Simulation summary

When an O vacancy near the interface of amorphous SiO2 on amorphous InGaZnO4 (model 2) (5.7 Å into the amorphous SiO2 from interface 2, at a site bonded to 2 Si, Fermi level at the VBM of amorphous InGaZnO4, against O2 molecules) is calculated with HSE06 (remark: one site in one model; a lower state of another sort isn't counted; not checked against measurements), the E<sub>form</sub>(q = +2) is 0.60 eV.

We ran optB88-vdW//rev-vdW-DF2 on CH<sub>2</sub>CH<sub>2</sub>OH on Cl-precovered Mo(110) (8.9 Cl/nm²) (supercell area of 1.12 nm²) (remark: the same calculation in rev-vdW-DF2 missed its lab check on clean surfaces; the layer rearranges into a higher form than its reference, and a lower one may exist) and found that its ΔE<sub>form</sub> with CH<sub>4</sub>, H<sub>2</sub>O and H<sub>2</sub> gases as the energy reference is 2.56 eV and its ΔΔE_ads vs. clean surface (positive = weaker binding) is 1.68 eV.

When chlorine interstitial close to the amorphous Al<sub>2</sub>O<sub>3</sub>/amorphous InGaZnO<sub>4</sub> interface (0.9 Å into the amorphous InGaZnO4 from interface 1, bonded to 1 Ga + 1 Zn at charge +1, bonded to 1 Ga + 1 Zn at charge -1, Fermi level at the VBM of amorphous InGaZnO4, against Cl2 molecules) is calculated with r²SCAN (remark: one site in one model; includes a wider rearrangement of the stack; the defect moves or rebonds away from this site; not checked against measurements), the E<sub>form</sub>(q = +1) is 0.01 eV and the E<sub>form</sub>(q = 0) is 0.55 eV.

We ran RPBE//rev-vdW-DF2 on N adatom on Ru(0001) already carrying 9.8 CO species/nm² (supercell area of 1.02 nm²) (remark: the same calculation in rev-vdW-DF2 missed its lab check on clean surfaces) and found that its E<sub>f</sub> (vs. NH<sub>3</sub>(g), H<sub>2</sub>(g)) is 0.76 eV and its ΔΔE_ads vs. clean surface (positive = weaker binding) is 0.70 eV.